DFT results

r2SCAN meta-GGA predicts that an O atom (bonded to 2 In and 1 Ga; 3.84 Å from the defect) at interstitial H (charge -1; as H on metal; nearest metals Ga at 1.6 Å, Zn at 3.0 Å, In at 3.0 Å, Zn at 3.1 Å and Ga at 3.2 Å) in amorphous InGaZnO₄ generated with a cooling rate of 270 K/ps (remark: such values missed their lab check; a learned potential made the glass; usually not the lowest form at this charge; includes a lasting rearrangement of the glass) has an oxygen-17 quadrupolar coupling C_Q of 6.09 MHz and a quadrupole asymmetry parameter η of 0.27.